r2SCAN-D4//ωB97X-D3(BJ) run on gas-phase ScCl₃(NH₃) fragmentation yielding ScCl₃ and NH₃ (remark: not checked against measurements) finished: BDE(0 K) = 1.55 eV
PBE0-D3(BJ)//ωB97X-D3(BJ) run on gas-phase dissociation AlMe2(OAc) → AlMe(OAc) + CH3 (remark: not checked against measurements) finished: BDE(0 K) = 3.55 eV
PBE0-D3(BJ)//ωB97X-D3(BJ) run on gas-phase CH₂FCF₃ fragmentation yielding CF₃ and CH₂F, parent molecule: 1,1,1,2-tetrafluoroethane (remark: not checked against measurements) finished: BDE(0 K) = 3.96 eV
r2SCAN-D4//ωB97X-D3(BJ) run on gas-phase Hf(NCO)₃ fragmentation yielding Hf(NCO)₂ and NCO (remark: not checked against measurements) finished: BDE(0 K) = 5.48 eV
r2SCAN-D4//ωB97X-D3(BJ) run on the gas-phase dissociation ZnCl(acac) → ZnCl + acac, acac: acetylacetonato (remark: not checked against measurements) finished: BDE(0 K) = 4.07 eV
PBE0-D3(BJ)//ωB97X-D3(BJ) run on gas-phase dissociation HNiPr2 → NHiPr + iPr, parent molecule: diisopropylamine (remark: not checked against measurements) finished: BDE(0 K) = 3.23 eV
PBE0-D3(BJ)//ωB97X-D3(BJ) run on the gas-phase dissociation CF3CH2CHF2 → CF3CH2 + CHF2, parent molecule: 1,1,1,3,3-pentafluoropropane (remark: not checked against measurements) finished: BDE(0 K) = 3.87 eV
PBE0-D3(BJ)//ωB97X-D3(BJ) run on gas-phase WCl₅(AsH₃) fragmentation yielding WCl₅ and AsH₃ (remark: not checked against measurements) finished: BDE(0 K) = 0.56 eV
B2GP-PLYP-D3(BJ)//ωB97X-D3(BJ) run on gas-phase InCl₃(NH₃) fragmentation yielding InCl₃ and NH₃ (remark: not checked against measurements) finished: BDE(0 K) = 1.25 eV
PBE0-D3(BJ)//ωB97X-D3(BJ) run on gas-phase dissociation ScCl3(NHMe2) → ScCl3 + HNMe2 (remark: not checked against measurements) finished: BDE(0 K) = 1.79 eV
B2GP-PLYP-D3(BJ)//ωB97X-D3(BJ) run on gas-phase Ni(CO)₃(NH₃) fragmentation yielding Ni(CO)₂(NH₃) and CO (remark: not checked against measurements) finished: BDE(0 K) = 1.54 eV
r2SCAN-D4//ωB97X-D3(BJ) run on gas-phase dissociation tmeda → (CH3)2NCH2CH2 + NMe2, parent molecule: tetramethylethylenediamine (remark: not checked against measurements) finished: BDE(0 K) = 2.85 eV